PBEsol ΔSCF on r²SCAN geometries gives an N atom (bonded to 5 Ti at 2.06 to 2.15 Å; in the electrode's outer plane) in a stack of m-ZrO₂(010) with TiN(001) top and bottom electrodes (remark: atoms' shifts narrowly missed their lab check; one small model of the interface; the stack has a lower, rebuilt form; the stack's own moments are left out) a core-level N 1s binding energy (from the Fermi level, calibrated to one measured line) of 396.85 eV, a core-level N 1s binding-energy shift (relative to the mean line inside the electrode) of -0.42 eV, an initial-state part of the N 1s shift (relative to the mean line inside the electrode) of -0.34 eV and a final-state (screening) part of the N 1s shift (relative to the mean line inside the electrode) of -0.08 eV.
r²SCAN ΔSCF on r²SCAN+rVV10 geometries predicts that a surface N atom (bonded to 3 Si; 2.0 Å below the adsorbate-free surface's top heavy atom; N-Si 1.74 to 1.77 Å) beside reacted HfCl4 (split into Cl2Hf (on N and Si) and 2 × Cl (on Si)) on bare β-Si3N4(10-10) (coverage 0.76 per nm²) (remark: its lab check passed, but had no case like this; other products may be lower) has a core-level N 1s binding energy (from the vacuum level of the adsorbate-free surface, calibrated to one measured line) of 402.69 eV, a core-level N 1s binding-energy shift (relative to the substrate's own line) of -0.82 eV, an initial-state part of the N 1s shift (relative to the substrate's own line) of -0.72 eV and a final-state (screening) part of the N 1s shift (relative to the substrate's own line) of -0.10 eV.
PBEsol ΔSCF on r²SCAN+rVV10 geometries predicts that an N atom (bonded to 2 C and Ta; N-C 1.45 Å, N-Ta 1.98 Å) of gaseous pentakis(dimethylamido)tantalum (Ta(NMe2)5) (isolated molecule) (remark: its lab check passed, but lacked some of these elements) has a core-level N 1s binding energy (from the vacuum level, calibrated to one measured line) of 403.45 eV and a core-level N 1s binding-energy shift (relative to N bonded to 3 H in gaseous NH3) of -2.07 eV.
HSE06 ΔSCF on r²SCAN+rVV10 geometries predicts that an N atom (in C6H16HfN2; bonded to 2 C and Hf) of reacted Hf(NEtMe)4 (split into C6H16HfN2 (on O and Si) and 2 × C3H8N (on Si)) on amorphous SiO₂ after drying, with 1.4 free OH/nm² and exposed, strained Si centers (coverage 0.69 per nm²) (remark: its lab check passed, but had no case like this; one small patch, and a learned potential made the glass; the surface is metastable, as it has a lower form; other products may be lower) has a core-level N 1s binding energy (from the vacuum level of the adsorbate-free surface, calibrated to one measured line) of 403.28 eV.
RPBE ΔSCF on r²SCAN+rVV10 geometries gives an N atom (in C6H18HfN3; bonded to 2 C and Hf, and to Mo of the surface) of reacted Hf(NMe2)4 (split into C6H18HfN3 (on Mo and O) and C2H6N (on Mo)) on Mo(110)-(2×1) with 0.5 ML of O in threefold hollow sites (coverage 0.89 per nm²) (remark: its lab check passed, but had no case like this; other products may be lower) a core-level N 1s binding energy (from the Fermi level, calibrated to one measured line) of 398.28 eV.
HSE06 ΔSCF gives the mean line of the regular N atoms inside the GaN in a stack of pseudomorphic Al0.25Ga0.75N on GaN(0001) (remark: one small model of the interface; the alloy is an ordered stand-in) a core-level N 1s binding energy (from the valence band maximum of GaN, calibrated to one measured line) of 395.25 eV.
RPBE ΔSCF on r²SCAN+rVV10 geometries predicts that an N atom (in C2H6N; bonded to 2 C, and to Al of the surface) of the adsorbed product of the step Hf(NMe2)4 → Hf(NMe2)3* + NMe2* on pristine Al(111) (coverage 0.91 per nm²) (remark: its lab check passed, but had no case like this; the product may have lower forms) has a core-level N 1s binding energy (from the Fermi level, calibrated to one measured line) of 397.65 eV.
PBEsol ΔSCF on r²SCAN+rVV10 geometries predicts that a surface N atom (bonded to 2 Al, and to Mo of the adsorbate; 0.2 Å above the adsorbate-free surface's top heavy atom) beside reacted MoO2Cl2 (split into ClMoO2 (on Al and N) and Cl (on Al)) on clean (101̄0) surface of AlN (coverage 1.08 per nm²) (remark: its lab check passed, but had no case like this; other products may be lower) has a core-level N 1s binding energy (from the vacuum level of the adsorbate-free surface, calibrated to one measured line) of 401.66 eV and a core-level N 1s binding-energy shift (relative to the substrate's own line) of 0.30 eV.
HSE06 ΔSCF on r²SCAN+rVV10 geometries gives GaN(0001), with H on three in four of the top Ga atoms (remark: its lab check passed, but had no case like this; the slab has an unscreened polarization field) a core-level N 1s binding energy (interior line, about 4 Å deep, from the vacuum level, calibrated to one measured line) of 402.93 eV.
r²SCAN ΔSCF on r²SCAN+rVV10 geometries gives an N atom (bonded to 2 C and Si) of intact adsorbed SiH2(NMe2)2 on clean (110) surface of NiAl (coverage 1.08 per nm²) (remark: its lab check passed, but had no case like this; the hole is probably overscreened in this small cell) a core-level N 1s binding energy (from the Fermi level, calibrated to one measured line) of 398.86 eV.
r²SCAN ΔSCF on HSE06 geometries predicts that the mean line of the regular N atoms inside the Al0.25Ga0.75N in a stack of Al₀.₂₅Ga₀.₇₅N(0001) with an overlayer of Al₂O₃ (remark: one small model of the interface; the glass has partly ordered) has a core-level N 1s binding energy (from the valence band maximum of Al0.25Ga0.75N, calibrated to one measured line) of 395.47 eV.
r²SCAN ΔSCF on r²SCAN+rVV10 geometries gives an N atom (in C6H4N3; bonded to N and C, and to Zr of the surface) of reacted benzotriazole (split into C6H4N3 (on Zr) and H (on O)) on hydroxylated monoclinic ZrO2(-111), with 4.5 bridging OH per nm² (coverage 0.75 per nm²) (remark: its lab check passed, but had no case like this; other products may be lower) a core-level N 1s binding energy (from the vacuum level of the adsorbate-free surface, calibrated to one measured line) of 404.13 eV.
r²SCAN ΔSCF on r²SCAN+rVV10 geometries predicts that an N atom (bonded to 2 Ru and Al of the surface) of adsorbed atomic N on clean (110) surface of RuAl (coverage 1.00 per nm²) (remark: its lab check passed, but had no case like this) has a core-level N 1s binding energy (from the Fermi level, calibrated to one measured line) of 396.89 eV.
LAK ΔSCF on r²SCAN geometries predicts that an N atom (bonded to 6 Ti at 2.07 to 2.36 Å; 2.2 Å into the electrode from the electrode's outer plane) in a stack of TiN(001)/a-Ta₂O₅/TiN(001) (+5.2 O/nm²) (remark: atoms' shifts narrowly missed their lab check; one small model of the interface) has a core-level N 1s binding energy (from the Fermi level, calibrated to one measured line) of 396.87 eV and a core-level N 1s binding-energy shift (relative to the mean line inside the electrode) of -0.33 eV.
PBEsol ΔSCF on r²SCAN+rVV10 geometries predicts that an N atom (bonded to H and 2 C, and to Ru of the surface) of intact adsorbed imidazole on bare Ru(0001) (coverage 0.99 per nm²) (remark: its lab check passed, but had no case like this) has a core-level N 1s binding energy (from the Fermi level, calibrated to one measured line) of 400.29 eV.
HSE06 ΔSCF on r²SCAN+rVV10 geometries gives an N atom (in C10H31N5Ta; bonded to H, 2 C and Ta; donating an H bond to O) of reacted Ta(NMe2)5 (turned into C10H31N5Ta (with H from the slab, on Hf and O)) on monoclinic HfO₂(1̄11) hydroxylated to 2.3 bridged and 2.3 terminal OH groups/nm² (coverage 0.76 per nm²) (remark: its lab check passed, but had no case like this; other products may be lower) a core-level N 1s binding energy (from the vacuum level of the adsorbate-free surface, calibrated to one measured line) of 404.68 eV.
RPBE ΔSCF on r²SCAN+rVV10 geometries predicts that an N atom (bonded to 2 C and Hf; one of 2 alike) of intact adsorbed Hf(NMe2)4 on bare C54-phase TiSi₂(001) (coverage 0.64 per nm²) (remark: its lab check passed, but had no case like this; the thin slab distorts; the surface is metastable, as it has a lower form) has a core-level N 1s binding energy (from the Fermi level, calibrated to one measured line) of 398.22 eV.
PBEsol ΔSCF on r²SCAN+rVV10 geometries predicts that an N atom (bonded to N) of intact adsorbed N2 on bare CoSi₂(111) slab whose topmost trilayer is Si–Co–Si (coverage 0.91 per nm²) (remark: its lab check passed, but had no case like this) has a core-level N 1s binding energy (from the Fermi level, calibrated to one measured line) of 398.80 eV.
r²SCAN ΔSCF on r²SCAN+rVV10 geometries predicts that an N atom (bonded to 2 C and Sn; N-C 1.44 to 1.46 Å, N-Sn 2.06 Å; one of 2 alike) of intact adsorbed Sn(NMe2)4 on bare Si(100) slab with p(2×2) dimer buckling (coverage 0.85 per nm²) (remark: its lab check passed, but had no case like this; at best metastable, as a reacted form is lower) has a core-level N 1s binding energy (from the vacuum level of the adsorbate-free surface, calibrated to one measured line) of 403.06 eV.
HSE06 ΔSCF on r²SCAN+rVV10 geometries predicts that an N atom (in NH2; bonded to 2 H, and to O of the surface; accepting an H bond from O) of reacted NH (turned into NH2 (with H from the slab, on O)) on hydroxylated alpha-phase Al₂O₃ (0001) with 15.3 × 10¹⁴ bridging OH groups per cm² (coverage 0.73 per nm²) (remark: other products may be lower) has a core-level N 1s binding energy (from the vacuum level of the adsorbate-free surface, calibrated to one measured line) of 404.58 eV.
r²SCAN ΔSCF on r²SCAN+rVV10 geometries gives an N atom (bonded to 4 W of the surface) of adsorbed atomic N on pristine W(110) (coverage 0.88 per nm²) (remark: its lab check passed, but had no case like this) a core-level N 1s binding energy (from the Fermi level, calibrated to one measured line) of 396.68 eV.
r²SCAN ΔSCF on r²SCAN+rVV10 geometries gives an N atom (in C9H24HfN3; bonded to 2 C and Hf; one of 3 alike) of the adsorbed product of the step Ge-H* + Hf(NEtMe)4 → Ge-Hf(NEtMe)3* + HNEtMe on Ge(100)-(2×1) with the dangling bond of every dimer atom saturated by one H (coverage 0.78 per nm²) (remark: its lab check passed, but had no case like this; the product may have lower forms) a core-level N 1s binding energy (from the vacuum level of the adsorbate-free surface, calibrated to one measured line) of 402.63 eV.
RPBE ΔSCF on r²SCAN+rVV10 geometries gives a surface N atom (bonded to 6 W; 2.3 Å below the surface's top heavy atom; one of 8 alike) of bare tetragonal W2N(001), of the β-Mo2N type (remark: its lab check passed, but had no case like this; the surface is metastable, as it has a lower form) a core-level N 1s binding energy (from the Fermi level, calibrated to one measured line) of 398.82 eV and a core-level N 1s binding-energy shift (relative to the substrate's own line) of 0.23 eV.
PBEsol ΔSCF on r²SCAN+rVV10 geometries predicts that an N atom (bonded to 2 Si and 2 Ni of the surface) of adsorbed atomic N on bare (010) surface of NiSi (space group Pnma, b < a and b < c) (coverage 0.89 per nm²) (remark: its lab check passed, but had no case like this; the thin slab distorts; the surface is metastable, as it has a lower form) has a core-level N 1s binding energy (from the Fermi level, calibrated to one measured line) of 396.88 eV.